Task: estimate the r2SCAN+rVV10 result for zinc blende ZnO with Li on 16.7% of the cation sites and Ga on 16.7% of the cation sites (stress-free, one quasi-random Zn32Li8Ga8O48 cell).
Answer: volume per cation site 22.74 Å³

Task: estimate the DD-r2SCAN result for Co on Sn's site in rutile SnO2 [P42/mnm] (in its lowest form at each charge) (remark: the supercell may bias an open shell's anisotropy; not checked against measurements).
Answer: lowest principal value of the elastic dipole (positive if it expands the crystal) (charge -1, Fermi level at the valence band top) -6.3 eV, middle principal value of the elastic dipole (positive if it expands the crystal) (charge -1, Fermi level at the valence band top) -5.3 eV and highest principal value of the elastic dipole (positive if it expands the crystal) (charge -1, Fermi level at the valence band top) -4.7 eV

Q: What does RPBE give for Al(111) with 25% of its top-layer atoms replaced by Cr (remark: the added element's arrangement is assumed)?
A: The work function is 4.02 eV.

Task: estimate the harmonic transition-state theory on r2SCAN+rVV10//rev-vdW-DF2 result for MoO2F2(ads) → MoOF2(ads) + O(ads) on Mo(110) at an O precoverage of 10.7 nm⁻² (in-plane cell area 1.12 nm²) (remark: the same calculation in rev-vdW-DF2 missed its lab check on clean surfaces' barriers; the layer has a lower arrangement that the search missed; the barrier may be far too high, as the path may not begin at the reactant's lowest pose; the layer rearranges into a higher form than its reference, and a lower one may exist).
Answer: log10 of the reaction probability per collision from the gas (300 °C, if the layer doesn't block it) 0.0

Task: estimate the HSE06 on r2SCAN geometries result for Te-site-doped CdTe (F-43m) with 9.0×10²⁰ Br atoms per cm³ (6.25% of that sublattice) (without spin-orbit coupling, r2SCAN+rVV10 cell size and shape kept as before doping, periodically spaced neutral dopants) (remark: not checked against measurements).
Answer: shift of the valence band edge on doping (aligned at the host's cores) -0.116 eV, spectral weight kept by the valence band edge 93 %, share of the valence band edge on Br 0.9 %, shift of the conduction band edge on doping (aligned at the host's cores) -0.241 eV, spectral weight kept by the conduction band edge 96 % and share of the conduction band edge on Br 2.1 %

Q: What does rev-vdW-DF2 with spin-orbit coupling give for monolayer GaSe-type AlSe on a polar monolayer of CuInP2Se6 (√3×√3 on 1×1 cells, rotated by 30°, the polar layer strained to fit, the polar layer's dipole away from GaSe-type AlSe, which lies on its side without the Cu) (remark: not checked against measurements)?
A: The calculated band gap is 0.83 eV.

Q: What does r2SCAN+rVV10 give for the band of the skeletal bend at C bonded to O and Ru (mixed with the skeletal bend at Ru bonded to six C and O; the lower in wavenumber of 2 such; one mode per cell) at the reacting site after the step Ru(chd)(CO)3 → Ru(chd)(CO)2* + CO (chd = 1,3-cyclohexadiene) on OH-terminated α-Al2O3(0001) with 15.3 bridging OH nm⁻² (in-plane cell area of 1.4 nm²) (remark: not checked against measurements; the product may have lower forms; less sure, as it couples to atoms that were held)?
A: The infrared intensity (per cell, field normal to the surface) is 0.0 km/mol.

Q: What does ωB97X-D3(BJ) give for gaseous Rh(Me-amd)(C2H5)I(CO) (Me-amd: N,N'-dimethylacetamidinate)?
A: The dipole moment is 6.59 D.

Task: estimate the RPBE//r2SCAN+rVV10 result for the removal of one surface atom as SiF4(g) on initially bare Si(111), with adatoms and rest atoms (2×2), after adsorbing 7.8 F per nm² (1.53 nm² cell) (remark: not checked against measurements; a rebuilt layer, which a real surface needn't reach; an upper bound).
Answer: removal energy (at the easiest site found, with any ligands taken from the surface) 1.30 eV

Task: estimate the r2SCAN-D4/SMD//B3LYP-D4 result for the aqueous cleavage of the Ti-O bond of TiF3-OTi(OH)3 (a cluster model of TiO2) by H3PO4 (3 further explicit waters, etchant at 1 mol/L, a path on which the metal first binds the new group) (remark: this method missed its lab check; includes the metal's uptake of water; the metal may hold too few waters; forms with a further bridge, which can be much lower, were left out).
Answer: Gibbs energy of the product complex relative to the separated reactants (25 °C) -37.5 kJ/mol

Q: What does LAK on r2SCAN geometries give for an H on metal at interstitial H (charge -1) in Ga-Zn-O in the amorphous phase (Ga:Zn at. ratio 2:1) (remark: such values missed their lab check, which had only other elements; a learned potential made the glass; some sites include a lasting rearrangement of the glass; most sites probably have a lower form)?
A: The size of the quadrupole coupling C_Q of ²H (mean over 32 sites) is 0.072 MHz, the size of the quadrupole coupling C_Q of ²H (lowest of 32 sites) is 0.044 MHz, the size of the quadrupole coupling C_Q of ²H (highest of 32 sites) is 0.092 MHz, the scatter (1σ) of the size of the quadrupole coupling C_Q of ²H (over 32 sites) is 0.013 MHz, the size of the quadrupole coupling C_Q of ²H (mean over the 10 sites where it's bonded to 1 Ga) is 0.078 MHz and the size of the quadrupole coupling C_Q of ²H (mean over the 5 sites where it's bonded to 2 Ga) is 0.078 MHz.

Task: estimate the LAK with a full core hole on r2SCAN geometries result for an O atom (neighbours Zn at 2.01 Å (which has 4 O), Zn at 2.01 Å (4 O), Zn at 2.04 Å (4 O), In at 2.21 Å (6 O)) in In-Zn-O in the amorphous phase (In:Zn at. ratio 1:2) (pristine structure from quench run 7, 1 eV line broadening, absolute energy scale set by the measured peak of ZnO) (remark: not checked against measurements; a learned potential made the glass).
Answer: peak cross-section of the O K-edge absorption (the only peak) 1.21 Mb

Task: estimate the harmonic transition-state theory on r2SCAN+rVV10//rev-vdW-DF2 result for the reaction C6H6* → cyclo[CCHCHCHCHCH]* + H* on Si/Ti-terminated Ti5Si3(0001) (remark: the same calculation in rev-vdW-DF2 missed its lab check on barriers; run without spin, with rev-vdW-DF2's change with spin added; the program warned about an electronic state).
Answer: log10 of the forward rate constant in s⁻¹ (200 °C) 3.2, log10 of the forward rate constant in s⁻¹ (300 °C) 4.9, log10 of the forward rate constant in s⁻¹ (400 °C) 6.1, log10 of the backward rate constant in s⁻¹ (300 °C, per site at unit coverages) -2.9 and log10 of the reaction probability per collision from the gas (300 °C) 0.0

Task: estimate the HSE06 on r2SCAN geometries result for a Zn atom (bonded to 3 O and 1 H; to 4 O without the defect; 1.93 Å from the defect) at interstitial H (charge -1; as H on metal; nearest metals Zn at 1.7 Å, Zn at 1.7 Å, Zn at 1.9 Å, Zn at 3.1 Å and Zn at 3.2 Å) in In-Zn-O in the amorphous phase (In:Zn at. ratio 1:5) (remark: such values missed their lab check; a learned potential made the glass; usually not the lowest form at this charge).
Answer: quadrupole coupling C_Q of ⁶⁷Zn 16.9 MHz

Task: estimate the HSE06 result for Be on C's site next to Be on C's site in C [Fd-3m] (charge +1, spin 1/2, about Cs symmetry, nucleus: C with 4 C at 1.54 Å, 2.45 Å from the atom with the most spin, mean of 2 alike).
Answer: principal ¹³C hyperfine value (smallest in size) 9.72 MHz, principal ¹³C hyperfine value (middle in size) 9.80 MHz, principal ¹³C hyperfine value (largest in size) 23.2 MHz and core-polarization part of the isotropic ¹³C hyperfine coupling -4.43 MHz

Task: estimate the harmonic transition-state theory on RPBE//rev-vdW-DF2 result for Si3H8* + F* -> SiH3SiH2SiH2* + HF* on Mo/Si-terminated tetragonal MoSi2 (110) (remark: a bond is so stretched that an adsorbate may be little more than its pieces).
Answer: log10 of the backward rate constant in s⁻¹ (300 °C, per site at unit coverages) 8.7

Q: What does r2SCAN give for B migration by the interstitial mechanism in TiAlN2 [I41/amd] (on the way B takes a site of N and pushes that atom out) (remark: not checked against measurements)?
A: The migration barrier for diffusion in three dimensions (without zero-point energy) is 0.94 eV and the migration barrier for diffusion in three dimensions (with zero-point energy) is 0.87 eV.

Q: What does HSE06 give for Sb_B next to an adsorbed H atom in freestanding single-layer h-BN (remark: such sites, shapes and spins missed their lab check)?
A: The Bader charge of the Sb atom (charge -1) is 0.48 e, the distance from the H atom to its nearest neighbour, N (charge -1) is 1.01 Å and the Bader charge of the H atom (charge -1) is 0.43 e.

Task: estimate the HSE06 + a hydrogenic model with r2SCAN's band mass result for an yttrium atom occupying a cadmium lattice site in CdMg3Te4 [P-43m, No. 215] (ordered alloy) (remark: spin-orbit coupling matters here, and is left out; the host's gap may be too narrow; this method missed its lab check).
Answer: transition level above valence band (+1/0) 2.71 eV and transition level below conduction band (+1/0) 0.04 eV

Task: estimate the HSE06 ΔSCF result for an O atom (bonded to 2 Si at 1.62 to 1.65 Å with an angle of 132°; 2.6 Å from the defect's centre; 6.3 Å into the amorphous SiO2 from the interface) at an O vacancy (charge 0; 4.9 Å into the amorphous SiO2 from the interface) in a stack of m-HfO2(001)/a-SiO2 heterostructure (remark: atoms' shifts narrowly missed their lab check; one small model of the interface).
Answer: core-level O 1s binding-energy shift (relative to the same atom without the defect) -0.23 eV

Q: What does r2SCAN ΔSCF give for an O atom (neighbours Ga at 1.91 Å (which has 4 O), Ga at 2.02 Å (6 O), In at 2.16 Å (4 O), In at 2.29 Å (6 O); 2.45 Å from the defect) at interstitial H (charge -1; as H on metal; nearest metals Ga at 1.7 Å, In at 2.1 Å, In at 2.1 Å, In at 2.9 Å and Ga at 3.2 Å) in amorphous InGaZnO_x (In/Ga/Zn molar ratio 3/2/1) (remark: not checked against measurements; a learned potential made the glass; usually not the lowest form at this charge; without the cell's charged background, about 0.2 eV higher per unit of positive charge)?
A: The core-level O 1s binding-energy shift (relative to its element's mean in the defect-free film) is 0.13 eV.

Task: estimate the r2SCAN result for a pair of substitutional copper (replacing ruthenium) and interstitial boron atoms in Ru [P63/mmc, No. 194] (96-site cell, d_pair = 3.31 Å, 3 host neighbors in common, CN(B–Ru) = 6) (remark: not checked against measurements).
Answer: binding energy (positive if they attract) 0.122 eV

Q: What does ωB97M-V/SMD//B3LYP-D4 give for NH4⁺-assisted cleavage by F⁻ of the Ge–Si bond in a GeH(SiH3)(OH)-SiH3 cluster representing SiGe in water (extra explicit H2O: 3, etchant: 1 mol/L, preassociated, pathway: direct, no adduct) (remark: this method missed its lab check; rough, as its top isn't a saddle; ωB97M-V's barriers for Ge and SiGe are far above those from measured etch rates)?
A: The Gibbs energy barrier at 25 °C (largest rise from the reactants or any minimum reached first) is 135.3 kJ/mol and the log10 of the Eyring rate per bond in s⁻¹ (25 °C, 1 mol/L of preassociated etchant) is -10.9.

Task: estimate the PBEsol on HSE06 geometries result for the complex formed by a cadmium atom occupying a gallium lattice site and a cadmium atom occupying a gallium lattice site in GaN (charge +1, spin 3/2, about C1 symmetry, nucleus: N with 3 Ga at 1.94 to 1.96 Å and 1 Cd at 2.23 Å, 3.6 Å from the atom with the most spin).
Answer: isotropic ¹⁴N hyperfine coupling a 1.56 MHz, axial ¹⁴N hyperfine coupling b (A∥ = a + 2b) 2.07 MHz, quadrupole coupling eQVzz/h of ¹⁴N 0.32 MHz and net spin on the atom (in its Voronoi cell) 0.186 electrons

Task: estimate the LAK on r2SCAN geometries result for an O atom (bonded to 3 Ga; 2.69 Å from the defect) at an O vacancy holding one H (charge +1; as H on metal; the missing O was bonded to 3 Ga; nearest metals Ga at 1.6 Å, Ga at 2.8 Å, Ga at 3.0 Å, Ga at 3.1 Å and Ga at 3.3 Å) in amorphous Ga2O3 (remark: such values missed their lab check; a learned potential made the glass).
Answer: quadrupole coupling C_Q of ¹⁷O 5.34 MHz

Q: What does RPBE give for diffusion of the interstitial O along the (103)[010] symmetric tilt grain boundary in C11b WSi2 (remark: not checked against measurements)?
A: The migration barrier (along [010]) is 0.54 eV, the migration barrier (along [-301]) is 1.80 eV, the migration barrier in the easiest direction minus the bulk's is -0.33 eV and the migration barrier in the easiest direction minus the bulk's, plus the segregation energy is -1.63 eV.

Q: What does LAK on r2SCAN geometries give for an O atom (bonded to 2 In and 1 Ga; 2.79 Å from the defect) at an O vacancy (charge 0; the missing O was bonded to 4 In; nearest metals In at 1.7 Å, In at 1.9 Å, In at 2.3 Å, In at 2.4 Å and Ga at 3.5 Å) in amorphous In-Ga oxide (In:Ga = 2:1) (remark: such values missed their lab check; a learned potential made the glass; it may ionize in a larger cell)?
A: The quadrupole coupling C_Q of ¹⁷O is 3.26 MHz.

Q: What does ωB97M-V//ωB97X-D3(BJ) give for gaseous SnCl2(hfac) (name: dichloro(hexafluoroacetylacetonato)tin) (remark: not checked against measurements)?
A: The adiabatic electron affinity is 4.28 eV.

Task: estimate the PBEsol + non-self-consistent spin-orbit coupling on rescaled r2SCAN geometries result for a free-standing 1.01 nm diameter [100] nanowire of TaC [Fm-3m] (32 atoms per repeat, as Ta16C16).
Answer: density of states at the Fermi level 0.355 states/(eV atom)

Q: What does DD-PBE0 on HSE06 geometries give for the complex formed by a lanthanum atom occupying a zirconium lattice site and a fluorine atom occupying an oxygen lattice site in ZrHfO4 [Pc, No. 7] (polar orthorhombic phase, Hf and Zr in alternate (001) planes, charge +1, spin 1/2, on the O site with 2 Hf and 1 Zr at a mean 2.11 Å, about C1 symmetry, nucleus: Hf with 7 O at 2.01 to 2.33 Å, 2.09 Å from the atom with the most spin) (remark: a lower, rearranged state exists; the isotropic part lacks core polarization)?
A: The isotropic ¹⁷⁷Hf hyperfine coupling a is -23.1 MHz and the axial ¹⁷⁷Hf hyperfine coupling b (A∥ = a + 2b) is -0.98 MHz.

Q: What does r2SCAN give for a vacant oxygen site near the boundary between amorphous SiO2 and the (-201) face of β-phase Ga2O3 (6.1 Å into the β-Ga2O3 from interface 1, total charge +2, reaction: H in the O vacancy + H on a nearby anion → the vacancy + H2) (remark: one path at one site in one model; not checked against measurements)?
A: The forward barrier is 1.06 eV, the reverse barrier is 0.48 eV and the reaction energy (final less initial state) is 0.58 eV.

Task: estimate the r2SCAN+rVV10 result for the band of the bend of OH bonded to Si (mixed with the antisymmetric Si-O stretch of OH bonded to Si; the 3rd highest in wavenumber of 3 such; one mode per cell) at the reacting site after the step (O)2Hf(NEtMe)2* + H2O → (O)2Hf(NEtMe)(OH)* + HNEtMe (earlier: Hf(NEtMe)4 binds at O-H and loses NEtMe as HNEtMe, then the grafted group loses NEtMe as HNEtMe to another O-H) on a-SiO2 terminated by OH at an areal density of 4.1 nm⁻² (in-plane cell area of 1.5 nm²) (remark: one small patch, and a learned potential made the glass; the product may have lower forms).
Answer: share of the named motion in the band 74 %